Calculated properties

formula; space group; system; functional; E_vac − E_F [eV]
LaYIr2; Pmmn; (001) surface; PBE; 2.7
PtBe; P6_3/mmc; (10-11) surface; PBE; 5.0